Calculated properties

We ran r2SCAN+D4 on β-GaS (#194) and found that its net magnetic moment μ is 0.00 Bohr magnetons per atom.

When W17O47 (P2/m) is calculated with HSE, the net magnetic moment μ is 0.03 Bohr magnetons per atom.